{"formula": "Fd-3m PrMg2(111) on Pmc21 InGaN2(100) [wurtzite (11-20)]", "xc": "r²SCAN+rVV10", "remark": "this method failed a lab check: work of separation", "ideal work of separation (W_sep) [J/m²]": 2.67}
{"formula": "Fdd2 Y3Ge5(001) on Fm-3m CoSi2(110)", "xc": "r²SCAN+rVV10", "ideal work of separation (W_sep) [J/m²]": 2.27, "shortest interatomic distance across the interface [angstrom]": 2.36, "work function difference (Y3Ge5 minus CoSi2) [eV]": -0.615}
{"formula": "LiF(100) (Fm-3m) on BiOI(001) (P4/nmm)", "xc": "r²SCAN+rVV10", "ideal work of separation (W_sep) [J/m²]": 0.216, "shortest interatomic distance across the interface [angstrom]": 3.16, "interface dipole potential step ΔV [eV]": 0.0518}
{"formula": "F-43m InSb(110) on Pm-3m SrTiO3(110)", "xc": "r²SCAN+rVV10", "ideal work of separation (W_sep) [J/m²]": 0.435, "shortest interatomic distance across the interface [angstrom]": 2.01, "interface dipole potential step ΔV [eV]": -0.0226}
{"formula": "Ag(111) (Fm-3m) on Sr2Ru3O10(100) (C2/m)", "xc": "r²SCAN+rVV10", "ideal work of separation (W_sep) [J/m²]": 0.926, "shortest interatomic distance across the interface [angstrom]": 2.21, "work function difference (Ag minus Sr2Ru3O10) [eV]": 0.325}
{"formula": "Mo(110) on ZnO(10−10) (wurtzite structure)", "xc": "r²SCAN+rVV10", "remark": "this method failed a lab check: a work of adhesion's change between two substrates", "separation work [J/m²]": 2.30, "Wad (capped at 2γ_metal) [J/m²]": 2.30, "wetting angle θ [deg]": 109}
{"formula": "CaS(100) (Fm-3m) on Gd3BiO3(100) (C2/m)", "xc": "r²SCAN+rVV10", "ideal work of separation (W_sep) [J/m²]": 0.795, "shortest interatomic distance across the interface [angstrom]": 2.36, "interface dipole potential step ΔV [eV]": -0.455}
{"formula": "IrO2(110) (P4_2/mnm) on SmSF(001) (P4/nmm)", "xc": "r²SCAN+rVV10", "remark": "this method failed a lab check: work of separation", "ideal work of separation (W_sep) [J/m²]": 1.24}
{"formula": "F-43m InAs(111)A on Pnma MgB4(100)", "xc": "r²SCAN+rVV10", "ideal work of separation (W_sep) [J/m²]": 0.821, "shortest interatomic distance across the interface [angstrom]": 2.64}
{"formula": "BiNbO4(100) (Pnna) on SnO2(101) (P4_2/mnm), lattice match 2", "xc": "r²SCAN+rVV10", "ideal work of separation (W_sep) [J/m²]": 1.82, "shortest interatomic distance across the interface [angstrom]": 2.00, "interface dipole potential step ΔV [eV]": -0.328}
{"formula": "LaScO3(100) (Pnma) on Ge(110) (Fd-3m)", "xc": "r²SCAN+rVV10", "ideal work of separation (W_sep) [J/m²]": 1.38, "shortest interatomic distance across the interface [angstrom]": 1.92, "interface dipole potential step ΔV [eV]": -1.69}
{"formula": "TiN(100) (Fm-3m) on Pt2Si(101) (I4/mmm), lattice match 3", "xc": "r²SCAN+rVV10", "ideal work of separation (W_sep) [J/m²]": 1.68, "shortest interatomic distance across the interface [angstrom]": 2.17, "work function difference (TiN minus Pt2Si) [eV]": -2.13}
{"formula": "Co(10-10) (P6_3/mmc) on PrOI(001) (P4/nmm)", "xc": "r²SCAN+rVV10", "remark": "this method failed a lab check: work of separation", "ideal work of separation (W_sep) [J/m²]": 0.501}
{"formula": "Pmc21 ScAlN2(110) [wurtzite (10-10)] on Fm-3m CaO(100), fit 2", "xc": "r²SCAN+rVV10", "ideal work of separation (W_sep) [J/m²]": 1.41, "shortest interatomic distance across the interface [angstrom]": 1.93, "interface dipole potential step ΔV [eV]": 1.41}
{"formula": "SnS(100) (Pnma) on GaAs(111)A (F-43m), lattice match 3", "xc": "r²SCAN+rVV10", "ideal work of separation (W_sep) [J/m²]": 0.506, "shortest interatomic distance across the interface [angstrom]": 2.45, "interface dipole potential step ΔV [eV]": 0.0174}
{"formula": "WC(10-11) (P-6m2) on Hf5Al3N(10-10) (P6_3/mcm)", "xc": "r²SCAN+rVV10", "ideal work of separation (W_sep) [J/m²]": 3.92, "shortest interatomic distance across the interface [angstrom]": 2.06, "work function difference (WC minus Hf5Al3N) [eV]": -0.536}
{"formula": "TiGa3(001) (I4/mmm) on HoN(100) (Fm-3m)", "xc": "r²SCAN+rVV10", "remark": "this method failed a lab check: work of separation", "ideal work of separation (W_sep) [J/m²]": 1.45}
{"formula": "Fm-3m Au(111) on Cc Cu2SiSe3(010)", "xc": "r²SCAN+rVV10", "remark": "this method failed a lab check: work of separation", "ideal work of separation (W_sep) [J/m²]": 1.13}
{"formula": "WN(0001) (P-6m2) on CuAlSe2(103) (I-42d)", "xc": "r²SCAN+rVV10", "remark": "this method failed a lab check: work of separation", "ideal work of separation (W_sep) [J/m²]": 2.87}
{"formula": "Na(111) (Im-3m) on Bi(0001) (R-3m)", "xc": "r²SCAN+rVV10", "ideal work of separation (W_sep) [J/m²]": 0.623, "shortest interatomic distance across the interface [angstrom]": 3.08, "work function difference (Na minus Bi) [eV]": -1.45}
{"formula": "Pd3Te2(010) (Cmcm) on Cu(111) (Fm-3m), lattice match 2", "xc": "r²SCAN+rVV10", "ideal work of separation (W_sep) [J/m²]": 2.19, "shortest interatomic distance across the interface [angstrom]": 2.44, "work function difference (Pd3Te2 minus Cu) [eV]": -0.0699}
{"formula": "CdCN2(01-12) (R-3m) on MgSe(100) (Fm-3m)", "xc": "r²SCAN+rVV10", "ideal work of separation (W_sep) [J/m²]": 0.655, "shortest interatomic distance across the interface [angstrom]": 2.13, "interface dipole potential step ΔV [eV]": -0.773}
{"formula": "Ni3Se2(11-20) (R32) on LaSb5O12(10-14) (R-3m), lattice match 2", "xc": "r²SCAN+rVV10", "remark": "this method failed a lab check: work of separation", "ideal work of separation (W_sep) [J/m²]": 1.81}
{"formula": "Pm-3m KMgF3(100) on C2/m Y2Si2O7(110)", "xc": "r²SCAN+rVV10", "ideal work of separation (W_sep) [J/m²]": 1.14, "shortest interatomic distance across the interface [angstrom]": 1.98, "interface dipole potential step ΔV [eV]": -0.521}
{"formula": "C2/c LiTa3O8(110) on Fm-3m NaBr(110)", "xc": "r²SCAN+rVV10", "ideal work of separation (W_sep) [J/m²]": 0.572, "shortest interatomic distance across the interface [angstrom]": 2.27, "interface dipole potential step ΔV [eV]": 1.82}
{"formula": "Zr(0001) (P6_3/mmc) on ZnSe(110) (F-43m)", "xc": "r²SCAN+rVV10", "remark": "this method failed a lab check: work of separation", "ideal work of separation (W_sep) [J/m²]": 2.29}
{"formula": "TaN(10-10) (P-6m2) on V(100) (Im-3m)", "xc": "r²SCAN+rVV10", "ideal work of separation (W_sep) [J/m²]": 5.10, "shortest interatomic distance across the interface [angstrom]": 1.87, "work function difference (TaN minus V) [eV]": 1.55}
{"formula": "Cu(111) (Fm-3m) on BaAl2Te4(100) (P4/nbm)", "xc": "r²SCAN+rVV10", "remark": "this method failed a lab check: work of separation", "ideal work of separation (W_sep) [J/m²]": 0.717}
{"formula": "Zr5Al3C(0001) (P6_3/mcm) on GaAs(111)B (F-43m), lattice match 2", "xc": "r²SCAN+rVV10", "remark": "this method failed a lab check: work of separation", "ideal work of separation (W_sep) [J/m²]": 2.90}
{"formula": "P-3m1 Pr2O2S(01-11) on Fm-3m LiCl(100)", "xc": "r²SCAN+rVV10", "ideal work of separation (W_sep) [J/m²]": 0.503, "shortest interatomic distance across the interface [angstrom]": 1.87, "interface dipole potential step ΔV [eV]": -0.423}
{"formula": "ScNi2(100) (Fd-3m) on TaN(100) (Fm-3m)", "xc": "r²SCAN+rVV10", "ideal work of separation (W_sep) [J/m²]": 3.10, "shortest interatomic distance across the interface [angstrom]": 1.85, "work function difference (ScNi2 minus TaN) [eV]": 0.702}
{"formula": "V3B4(112) (Immm) on CaAgAs(0001) (P-62m), lattice match 2", "xc": "r²SCAN+rVV10", "remark": "this method failed a lab check: work of separation", "ideal work of separation (W_sep) [J/m²]": 1.35}